the reaction N2H4* → 2 NH2* on Ru(0001) precovered with 2.5 acac per nm², 1.59 nm² cell, acac: acetylacetonate by r²SCAN+rVV10//rev-vdW-DF2 (remark: the same calculation in rev-vdW-DF2 missed its lab check on clean surfaces' barriers; the clean surface's cell may differ in width) → coverage-induced shift of the transition-state energy from its clean-surface value, both relative to the gas phase -0.11 eV
MoO2Br2(ads) → MoO2Br(ads) + Br(ads) on Mo(110) at a B precoverage of 23.2 nm⁻², simulation cell of 1.12 nm² in the surface plane by rev-vdW-DF2 (remark: this method missed its lab check on clean surfaces' barriers; it binds differently on the clean surface) → coverage-induced shift of the transition-state energy from its clean-surface value, both relative to the gas phase 4.88 eV